Calculated properties

an intermetallic Sc4Ag2CuAl(11-20) slab (R-3m, rhombohedral) (9.5-Å-thick slab) was studied in GGA-PBEsol, where its DOS near E_F (about ±0.2 eV) equals 0.870 states/eV per atom.
The (001) surface of barium gold germanide BaAuGe2 (Cmcm, orthorhombic) (6.7-Å-thick slab) was studied in GGA-PBEsol (remark: doubtful), where its DOS near E_F (about ±0.2 eV) equals 0.724 states/eV per atom.
intermetallic Pd4Ni5 (I4/mmm, tetragonal) was studied in SOGGA, where its DOS near E_F (about ±0.2 eV) equals 1.606 states/eV per atom, its spin polarization near the Fermi level equals -76.87 % and its largest local spin magnetic moment μ_spin equals 0.771 Bohr magnetons.
A slab model of the (100) surface of tantalum tungsten carbide Ta4WC5 (approx. thickness: 14 Å, orientation: {211} (parent cubic basis), substitution: V for outermost Ta) was studied in HISS, where its DOS near E_F (about ±0.2 eV) equals 0.226 states/eV per atom, its spin polarization near the Fermi level equals 8.38 % and its largest local spin magnetic moment μ_spin equals 1.402 Bohr magnetons.
A (110) film of MgIr8 (about 12 Å thick ({100} on the underlying cubic axes), with Ru for the outermost Ir) was studied in HSE06 hybrid DFT, where its DOS near E_F (about ±0.2 eV) equals 0.875 states/eV per atom.
A sheet of TaMoS4 (Pmma) (2 layers) was studied in HISS+SOC, where its DOS near E_F (about ±0.2 eV) equals 0.256 states/eV per atom.
Within r²SCAN+SOC, the (100) surface of WAlO4 (Cmmm) (9.5 Å film) is found to have a DOS near E_F (about ±0.2 eV) of 0.288 states/eV per atom.
an intermetallic MgSc5Ir4(110) slab (P4/mmm, tetragonal) (6.6-Å-thick slab) was studied in TM, where its DOS near E_F (about ±0.2 eV) equals 0.731 states/eV per atom.
Within vdW-DF-cx, an intermetallic Sc5IrPt4(101) slab (P4/mmm, tetragonal) (12.8-Å-thick slab) (remark: doubtful) is found to have a DOS near E_F (about ±0.2 eV) of 0.517 states/eV per atom.
Within TASK, a slab model of the (110) surface of intermetallic ZrPd2In (approximately 7 Å thick, with Al on the outermost In sites) (remark: doubtful) is found to have a DOS near E_F (about ±0.2 eV) of 0.601 states/eV per atom.
Within GGA-PBEsol, intermetallic Sc2PtPd (Fm-3m, cubic) is found to have a DOS near E_F (about ±0.2 eV) of 0.669 states/eV per atom and an average electron speed at the Fermi level of 5.643 10⁵ m/s.
The (100) surface of Pd6ZnSi (I4/mmm) (6.1 Å film) was studied in GGA-PBEsol (remark: doubtful), where its DOS near E_F (about ±0.2 eV) equals 0.791 states/eV per atom.
Within r²SCAN+SOC, an intermetallic Ti2TaW2Mo4(001) slab (C2/m, monoclinic) (13.4-Å-thick slab) is found to have a DOS near E_F (about ±0.2 eV) of 0.864 states/eV per atom.
A (110) film of Mg3La4Sc (about 11 Å thick) was studied in HSE03, where its DOS near E_F (about ±0.2 eV) equals 0.899 states/eV per atom.
Within MS-B86bl, the (100) surface of tantalum niobium silicide Ta2NbSi2 (P4/mbm, tetragonal) (6.7-Å-thick slab) is found to have a DOS near E_F (about ±0.2 eV) of 0.927 states/eV per atom.
an intermetallic Pt4Au5(110) slab (I4/mmm, tetragonal) (6.0-Å-thick slab) was studied in HSE06 hybrid DFT, where its DOS near E_F (about ±0.2 eV) equals 0.470 states/eV per atom.
Within HSE06 hybrid DFT, a (110) film of HfFeRhAl (about 9 Å thick, with In for the outermost Al) is found to have a DOS near E_F (about ±0.2 eV) of 0.251 states/eV per atom, a spin polarization near the Fermi level of 28.59 % and a largest local spin magnetic moment μ_spin of 2.536 Bohr magnetons.
Within BEEF-vdW, the (11-20) surface of V2RhC (R3m) (7.1 Å film) is found to have a DOS near E_F (about ±0.2 eV) of 1.005 states/eV per atom.
Within GGA-PBEsol, an intermetallic WMo2Co2(110) slab (I4mm, tetragonal) (10.9-Å-thick slab) (remark: doubtful) is found to have a DOS near E_F (about ±0.2 eV) of 1.036 states/eV per atom, a spin polarization near the Fermi level of -1.36 % and a largest local spin magnetic moment μ_spin of 0.724 Bohr magnetons.
Within GGA-PBEsol, an intermetallic MnFe2Ni(110) slab (P4mm, tetragonal) (3.4-Å-thick slab) (remark: doubtful) is found to have a DOS near E_F (about ±0.2 eV) of 1.239 states/eV per atom and a spin polarization near the Fermi level of -52.22 %.
A slab model of the (110) surface of intermetallic Mg4ZnGa (approximately 12 Å thick, with In on the outermost Ga sites) was studied in WC (remark: doubtful), where its DOS near E_F (about ±0.2 eV) equals 0.467 states/eV per atom.
a Co2 Ge2 La2 N1(010) slab (C2/m, monoclinic) (9.8-Å-thick slab) was studied in GGA-PBEsol, where its DOS near E_F (about ±0.2 eV) equals 0.854 states/eV per atom.
a C14 TiCr2(10-10) slab (12.5-Å-thick slab) was studied in vdW-DF2, where its DOS near E_F (about ±0.2 eV) equals 1.118 states/eV per atom.
Within r2SCAN meta-GGA, an intermetallic Zr3Co2PdAl3(10-10) slab (P-62m, hexagonal) (18.0-Å-thick slab) is found to have a DOS near E_F (about ±0.2 eV) of 0.678 states/eV per atom.
Within GGA-PBEsol, the (110) surface of RuCo4Ni (Amm2) (5.3 Å film) is found to have a DOS near E_F (about ±0.2 eV) of 1.502 states/eV per atom, a spin polarization near the Fermi level of -32.31 % and a largest local spin magnetic moment μ_spin of 1.850 Bohr magnetons.
Within optB88-vdW, the (001) surface of TiFeP (Pnma) (13.4 Å film) is found to have a DOS near E_F (about ±0.2 eV) of 0.797 states/eV per atom, a spin polarization near the Fermi level of -10.04 % and a largest local spin magnetic moment μ_spin of 1.477 Bohr magnetons.
Within r²SCAN+SOC, the (110) surface of RuH (ruthenium monohydride) (Fm-3m, cubic) (9.8-Å-thick slab) is found to have a DOS near E_F (about ±0.2 eV) of 0.751 states/eV per atom.
Within r2SCAN meta-GGA, a slab model of the (001) surface of nickel tin arsenide Ni5SnAs2 (thickness ≈ 11 Å, indices referred to the ordered cell) is found to have a DOS near E_F (about ±0.2 eV) of 0.605 states/eV per atom.
intermetallic Y3Sn7 (Cmmm, orthorhombic) was studied in r²SCAN+SOC, where its DOS near E_F (about ±0.2 eV) equals 0.368 states/eV per atom.
A (001) film of InSe (about 9 Å thick, with Al for the outermost In) was studied in HSE06 hybrid DFT, where its DOS near E_F (about ±0.2 eV) equals 0.423 states/eV per atom.
Within HSE06 hybrid DFT, the (001) surface of zirconium copper germanide ZrCuGe (P4/nmm, tetragonal) (6.7-Å-thick slab) is found to have a DOS near E_F (about ±0.2 eV) of 0.624 states/eV per atom.
Within HSE06 hybrid DFT, an intermetallic Ta5Au(100) slab (Cmmm, orthorhombic) (5.1-Å-thick slab) is found to have a DOS near E_F (about ±0.2 eV) of 0.662 states/eV per atom.